| compound | space group | system | theory | remark | result |
|---|---|---|---|---|---|
| Au4CdHgBr8 | Amm2 | - | r2SCAN meta-GGA | - | volume 32 Å³ per atom |
| Ga2NiCo | P4/mmm | P4/mmm site ordering, fraction of unlike pairs = 33% | rev-vdW-DF2 | doubtful: it includes the strain energy of another functional's geometry | energy relative to the P4/mmm order with 11% unlike pairs 5.485 meV/atom |
| Ga2Zr4S | C2/m | - | r2SCAN meta-GGA | - | lattice constant a 11.03 Å; lattice constant b 3.790 Å; lattice constant c 7.895 Å; density 6.523 g/cm³; mean distance to the nearest neighbour 2.512 Å; β of the conventional cell 124.2 ° |
| CdBa2O3 | I4/mmm | using the Sr2CdO3 cell parameters | DFT-LDA | doubtful | electron effective mass 0.55 electron masses |